Calculated properties

PBEsol gives a neutral Al monovacancy (V_Al) (11-fold site) in ScFeAl5 in P4/mmm, #123 (supercell of 28 atoms) (remark: doubtful: the average over energy may be far from the value at the Fermi level itself, and can even change the other way) a mean density of states in a window of roughly ±0.4 eV centred on EF of 0.495 states/eV per atom.
HSE06 predicts that a (11-20) slab of RbRuF6 in R-3m, #166 (d_slab = 3.9 Å) has an E_surf of 0.08 J/m2.
HSE06 predicts that the (101) surface of Sc5Ru4Pt in P4/mmm (6.2 Å film) (remark: doubtful: it includes the strain energy of another functional's geometry) has an E_surf of 2.27 J/m2.
HSE06 gives Au on the Ir site (Au_Ir) in Ca4Ir in Pm-3m, #221 (site fraction 1/8) a mean density of states in a window of roughly ±0.4 eV centred on EF of 0.516 states/eV per atom.